crystal, space group, case, functional, V/N [Å³/atom]
Pd7Cu2, "C2/m, #12", -, BEEF-vdW, 15.1
SbNO, "I212121, #24", uniaxially strained by -1.5% along [001], r2SCAN meta-GGA, 19.9
Bi3SbSeTe5, R3m, at 0.5 GPa, HSE06+D3, 32.4
TaSiGe, "P3112, #151", uniaxially strained by -0.8% along [0001], PET-OMAD-S (machine-learned potential), 15.0